PBEsol gives Bi2S6Sr (P-31m) an E_form of -0.29 eV/atom.